The point defect V_{Pt}⁰ (next to 6 Pt, 1 Sc and 7 Y) in Y5ScPt6 in C2/m (24-atom cell, μi = μi(pure element)) was studied in vdW-DF-C09 (remark: doubtful: it includes the strain energy of another functional's geometry), where its defect formation energy equals 2.47 eV. A (001)-cut slab of SrNi2In2 (thickness ≈ 10 Å, indices referred to the ordered cell) was studied in DFT (PBEsol), where its work function equals 4.03 eV. Within DFT (PBEsol), Y4Ru3Rh in P4/mmm is found to have a density of states within about 0.4 eV of the Fermi level of 0.718 states/eV per atom. Within DFT (PBEsol), As substituting for Sb in CaPtSb in Pnma (25% As) is found to have a density of states within about 0.4 eV of the Fermi level of 0.400 states/eV per atom. The (001) surface of PdHg in P213 (10.4 Å film) was studied in SevenNet-l3i5 (machine-learned potential), where its surface energy equals 0.56 J/m2. A (10-10)-oriented surface of CoAg2Cu3 in P-3m1 (9.2 Å thick layer) was studied in r2SCAN meta-GGA, where its net moment equals 0.32 μB/atom. The point defect W_{Te}⁰ (site 3 of 3) in W3MoS5Te3 in Cm (periodic cell with 24 atoms) was studied in r2SCAN+D3(BJ) (remark: doubtful: the moment doesn't fit the electron count, so bands are partly filled on this k-mesh), where its net spin moment of the cell equals 0.797 μB and its largest spin moment on one atom equals 0.426 μB. Within HSE06 hybrid DFT, the (001) surface of Pd8AuZn2 in C2/m (11.8 Å film) is found to have a work function of 4.69 eV. Within DFT (PBEsol), the point defect V_{Sn}⁰ in Y3NiGa3Sn2 in P31m (periodic cell with 27 atoms) is found to have a density of states within about 0.4 eV of the Fermi level of 0.492 states/eV per atom. Within HSE06 hybrid DFT, the point defect S_{Se}⁰ (site 6 of 6) in a sheet of ordered PtS0.5Se1.5 (periodic cell with 36 atoms) is found to have a computed widest gap near the Fermi level of 2.084 eV and a computed gap between filled and empty levels of 2.084 eV. BaSr4Nb4O15 in P3m1 was studied in r2SCAN meta-GGA (remark: doubtful: the cell and its end members may not have kept one structure), where its energy of mixing from Ba5Nb4O15 and Sr5Nb4O15 in the P-3m1 structure equals -1.386 meV/atom. The point defect Al_{Ni}⁰ (13-fold site) in RuPtNi2Al2 in P4mm (periodic cell with 24 atoms) was studied in r2SCAN meta-GGA, where its mean outward shift of the defect site's first shell of neighbours equals 0.030 Å and its largest shift of a host atom equals 0.110 Å. Within MVS, a freestanding sheet of NaTaOCl4 in C2/m (1 layer thick) (remark: doubtful) is found to have a mean electron mass of 1.07 m_e. The point defect V_{Ag}⁰ in MoPt2Ag in P4/mmm (periodic cell with 32 atoms) was studied in r2SCAN+SOC, where its density of states within about 0.4 eV of the Fermi level equals 0.587 states/eV per atom. NbMoO4 in I-4m2 was studied in HSE06 hybrid DFT, where its computed band gap equals 0.00 eV. Within r2SCAN meta-GGA, NbWO4 in I4_1md is found to have a volume of 11.4 Å³/atom.